Calculations on MnPdCl6 in R-3 with PBE+U yield a net spin moment of 0.00 μB/atom.
Calculations on NaTl₃Se₂O₆ in P-3m1, No. 164 with r2SCAN+rVV10 yield a net spin moment of 0.00 μB/atom.